First-principles data

[optB86b-vdW on r2SCAN geometries] NbC [Fm-3m], Ni migration by the vacancy mechanism, on C's site, paired with a vacancy of C (remark: not checked against measurements): solute-vacancy binding energy (positive if they attract) = -0.05 eV